r²SCAN+rVV10 predicts that SrIrCl6 (C2/c) (T/K = 300) has a lattice thermal conductivity κL of an individual 100 nm crystallite along the a axis of 0.61 W/(m·K), a grain-interior phonon thermal conductivity parallel to b at 100 nm grain size of 0.50 W/(m·K) and a lattice thermal conductivity κL of an individual 100 nm crystallite along the c axis of 0.74 W/(m·K).
r²SCAN+U predicts that NiV3O8 (P1) (T/K = 600) has a lattice thermal conductivity κL of an individual 100 nm crystallite along the a axis of 2.7 W/(m·K), a grain-interior phonon thermal conductivity parallel to b at 100 nm grain size of 2.3 W/(m·K) and a lattice thermal conductivity κL of an individual 100 nm crystallite along the c axis of 2.2 W/(m·K).
r²SCAN predicts that Sr2Zn2Sb2O (P63/mmc) (at 300 K) has a lattice thermal conductivity κL of an individual 100 nm crystallite along the a axis of 3.0 W/(m·K), a grain-interior phonon thermal conductivity parallel to b at 100 nm grain size of 3.0 W/(m·K) and a lattice thermal conductivity κL of an individual 100 nm crystallite along the c axis of 2.1 W/(m·K).
r²SCAN gives BaEu2ZnO5 (Pnma) (at 300 K) a lattice thermal conductivity κL of an individual 100 nm crystallite along the a axis of 1.7 W/(m·K), a grain-interior phonon thermal conductivity parallel to b at 100 nm grain size of 2.5 W/(m·K) and a lattice thermal conductivity κL of an individual 100 nm crystallite along the c axis of 1.6 W/(m·K).
r²SCAN+U predicts that Sr3Fe2O4Cl2 (I4/mmm) (T/K = 300) has a lattice thermal conductivity κL of an individual 100 nm crystallite along the a axis of 3.9 W/(m·K), a grain-interior phonon thermal conductivity parallel to b at 100 nm grain size of 3.9 W/(m·K) and a lattice thermal conductivity κL of an individual 100 nm crystallite along the c axis of 0.94 W/(m·K).
r²SCAN gives Sr2ScTaO6 (P21/c) (at 300 K) a lattice thermal conductivity κL of an individual 100 nm crystallite along the a axis of 2.6 W/(m·K), a grain-interior phonon thermal conductivity parallel to b at 100 nm grain size of 2.7 W/(m·K) and a lattice thermal conductivity κL of an individual 100 nm crystallite along the c axis of 2.6 W/(m·K).
r²SCAN predicts that Ca2GaVO6 (P2_1/c) (T/K = 300) has a lattice thermal conductivity κL of an individual 100 nm crystallite along the a axis of 3.5 W/(m·K), a grain-interior phonon thermal conductivity parallel to b at 100 nm grain size of 3.4 W/(m·K) and a lattice thermal conductivity κL of an individual 100 nm crystallite along the c axis of 3.6 W/(m·K).
r²SCAN predicts that GaO (Imm2) (at 600 K) has a lattice thermal conductivity κL of an individual 100 nm crystallite along the a axis of 12 W/(m·K), a grain-interior phonon thermal conductivity parallel to b at 100 nm grain size of 6.5 W/(m·K) and a lattice thermal conductivity κL of an individual 100 nm crystallite along the c axis of 9.3 W/(m·K).
r²SCAN predicts that La2MgPdO6 (P2_1/c) (T/K = 300) has a lattice thermal conductivity κL of an individual 100 nm crystallite along the a axis of 3.0 W/(m·K), a grain-interior phonon thermal conductivity parallel to b at 100 nm grain size of 2.9 W/(m·K) and a lattice thermal conductivity κL of an individual 100 nm crystallite along the c axis of 3.0 W/(m·K).
r²SCAN+rVV10 gives Sr3Ca3As4P2 (P-62m) (at 300 K) a lattice thermal conductivity κL of an individual 100 nm crystallite along the a axis of 2.1 W/(m·K), a grain-interior phonon thermal conductivity parallel to b at 100 nm grain size of 2.1 W/(m·K) and a lattice thermal conductivity κL of an individual 100 nm crystallite along the c axis of 2.4 W/(m·K).
r²SCAN+rVV10 gives HfP2S6 (R3) (at 600 K) a lattice thermal conductivity κL of an individual 100 nm crystallite along the a axis of 2.4 W/(m·K), a grain-interior phonon thermal conductivity parallel to b at 100 nm grain size of 2.4 W/(m·K) and a lattice thermal conductivity κL of an individual 100 nm crystallite along the c axis of 0.52 W/(m·K).
r²SCAN predicts that Cd2B2O5 (cadmium pyroborate) (P-1) (T/K = 300) has a lattice thermal conductivity κL of an individual 100 nm crystallite along the a axis of 2.2 W/(m·K), a grain-interior phonon thermal conductivity parallel to b at 100 nm grain size of 1.8 W/(m·K) and a lattice thermal conductivity κL of an individual 100 nm crystallite along the c axis of 1.7 W/(m·K).
r²SCAN gives In2WO6 (P4_2/mnm) (T/K = 300) a lattice thermal conductivity κL of an individual 100 nm crystallite along the a axis of 7.5 W/(m·K), a grain-interior phonon thermal conductivity parallel to b at 100 nm grain size of 7.5 W/(m·K) and a lattice thermal conductivity κL of an individual 100 nm crystallite along the c axis of 6.8 W/(m·K).
r²SCAN+U gives FePO4·H2O (C2/c) (at 600 K) a lattice thermal conductivity κL of an individual 100 nm crystallite along the a axis of 3.3 W/(m·K), a grain-interior phonon thermal conductivity parallel to b at 100 nm grain size of 2.7 W/(m·K) and a lattice thermal conductivity κL of an individual 100 nm crystallite along the c axis of 2.5 W/(m·K).
r²SCAN predicts that AgPdF6 (P-1) (T/K = 300) has a lattice thermal conductivity κL of an individual 100 nm crystallite along the a axis of 1.7 W/(m·K), a grain-interior phonon thermal conductivity parallel to b at 100 nm grain size of 2.8 W/(m·K) and a lattice thermal conductivity κL of an individual 100 nm crystallite along the c axis of 3.0 W/(m·K).
r²SCAN gives BiCd2SbO6 (R3) (T/K = 300) a lattice thermal conductivity κL of an individual 100 nm crystallite along the a axis of 2.1 W/(m·K), a grain-interior phonon thermal conductivity parallel to b at 100 nm grain size of 2.1 W/(m·K) and a lattice thermal conductivity κL of an individual 100 nm crystallite along the c axis of 1.7 W/(m·K).